According to HSE06 on r2SCAN geometries, an In atom (bonded to 6 O; 3.58 Å from the defect) at an O vacancy holding two H (charge +2; as one H on metal and a hydroxyl; the missing O was bonded to 3 In and 1 Ga; nearest metals Ga at 2.0 Å, In at 2.1 Å, In at 2.2 Å, In at 2.4 Å and In at 3.6 Å) in amorphous In-Ga oxide (In:Ga = 3:1) (remark: such values missed their lab check, which had only other elements; a learned potential made the glass; the sign means little, as η is near 1) has a ¹¹⁵In NMR quadrupolar coupling parameter C_Q of 227 MHz. At the LAK on r2SCAN geometries level, an In atom (with a share of the trapped electrons; neighbours O at 2.10, 2.17 and 2.24 Å; nearest metal In at 2.78 Å; 3.39 Å from the defect) at an O vacancy holding one H (charge -1; as H on metal; the missing O was bonded to 3 In; nearest metals In at 1.9 Å, In at 2.0 Å, In at 3.4 Å, In at 3.5 Å and Zn at 3.5 Å) in a-In-Zn-O (cation ratio In:Zn = 5:1) (remark: such values missed their lab check, which had only other elements; a learned potential made the glass; it may ionize in a larger cell; metals trap two of the electrons, and in HSE06 such forms are almost never as stable as charge +1; the sign means little, as η is near 1) shows a ¹¹⁵In NMR quadrupolar coupling parameter C_Q of -431 MHz and an electric-field-gradient (EFG) asymmetry η of 0.92. According to HSE06 on r2SCAN geometries, an In atom (bonded to 5 O; 3.95 Å from the defect) at an O vacancy holding one H (charge -1; as H on metal; the missing O was bonded to 2 In and 2 Ga; nearest metals In at 1.6 Å, In at 2.0 Å, Ga at 2.2 Å, Ga at 3.0 Å and Ga at 3.3 Å) in amorphous In-Ga oxide (In:Ga = 2:1) (remark: such values missed their lab check, which had only other elements; a learned potential made the glass; it may ionize in a larger cell; metals trap two of the electrons, and in HSE06 such forms are almost never as stable as charge +1; includes a lasting rearrangement of the glass) has a ¹¹⁵In NMR quadrupolar coupling parameter C_Q of -423 MHz. At the LAK on r2SCAN geometries level, an In atom (neighbours O at 2.14, 2.15, 2.16, 2.18 and 2.34 Å; H at 1.96 Å; nearest metal In at 3.25 Å; 1.96 Å from the defect) at an O vacancy holding two H (charge +2; as one H on metal and a hydroxyl; the missing O was bonded to 4 In; nearest metals In at 2.1 Å, In at 2.1 Å, In at 2.4 Å, In at 2.6 Å and In at 3.5 Å) in In2O3 in the amorphous phase (remark: such values missed their lab check, which had only other elements; a learned potential made the glass) shows a ¹¹⁵In NMR quadrupolar coupling parameter C_Q of 136 MHz and an electric-field-gradient (EFG) asymmetry η of 0.50. At the r2SCAN level, an In atom (bonded to 5 O; 3.03 Å from the defect) at interstitial H (charge +1; as a hydroxyl; nearest metals In at 2.6 Å, In at 2.6 Å, In at 2.7 Å, Zn at 2.8 Å and Zn at 2.9 Å) in a-In-Zn-O (cation ratio In:Zn = 2:1) (remark: such values missed their lab check, which had only other elements; a learned potential made the glass) shows a ¹¹⁵In NMR quadrupolar coupling parameter C_Q of 93 MHz and an electric-field-gradient (EFG) asymmetry η of 0.27.